First-principles data

Compound & Symmetry & Case & Theory & Result \\
\hline
GaSb & F-43m, #216 & O_Sb substitutional defect at a 90° Shockley partial with Ga core, Burgers vector 1/6⟨112⟩, line along ⟨110⟩, glide plane (111), core structure: glide set, with the double-period reconstruction, one defect per 17.3 Å of line & DFT-r2SCAN & d_NN(O), bulk, q = -1 1.96 Å; Löwdin partial charge of O in the bulk for the -1 charge state -0.68 e \\
GaP & F-43m, #216 & O_P at the P core of the 30° Shockley partial dislocation, Burgers vector 1/6⟨112⟩, line along ⟨110⟩, glide plane (111), core structure: glide set, with its core atoms paired along the line, one defect per 15.4 Å of line & DFT-r2SCAN & d_NN(O), bulk, q = +1 2.02 Å; Löwdin partial charge of O in the bulk for the +1 charge state -0.67 e \\